Compound & Symmetry & Functional & Result \\
\hline
CdZn3Pt4Ba4 & Imm2, #44 & PET-MAD-S 1.6 (machine-learned potential) & ΔH_f -0.74 eV per atom \\
NbTiSi & I4mm, #107 & MACE-MPA-0 (machine-learned potential) & ΔH_f -0.47 eV per atom \\
Mo3Nb2Ti & Cmmm, #65 & HSEsol & D(E) averaged from about 0.2 eV below to about 0.2 eV above E_F 0.691 states/eV per atom \\
TiNbHf2N4 & Pmm2, #25 & SevenNet-0 (machine-learned potential) & volume per atom 11.1 Å3/atom \\
NiLa2Si3 & Pmm2, #25 & MS-PBEl & ΔH_f -0.74 eV per atom \\
NiRuSc2 & P4/mmm, #123 & DFT-HSE06 & ΔH_f -0.71 eV per atom \\
MgZnO2 & C222 & PET-MAD-S 1.6 (machine-learned potential) & volume per atom 11.8 Å3/atom \\
Zr3Te2Se & R32 & DFT (LDA) & volume per atom 21.7 Å3/atom \\